Calculations on C9H6EuN3O7 (P-1) with r2SCAN+rVV10 yield a per-atom electron population of the occupied O(2p) states of 4.7, a centroid of the occupied O 2p PDOS (E_VBM = 0) of -3.81 eV, a per-atom electron population of the occupied N(2p) states of 3.3, a centroid of the occupied N 2p PDOS (E_VBM = 0) of -4.74 eV, a per-atom electron population of the occupied H(1s) states of 0.5 and a centroid of the occupied H 1s PDOS (E_VBM = 0) of -6.73 eV.